Calculations on a neutral Au vacancy defect (site 1 of 3) in AgAu4Sn3Sr2 (No. 115) (30-atom host supercell) with DFT-PBEsol yield a DOS near E_F (about ±0.4 eV) of 0.421 states/eV per atom.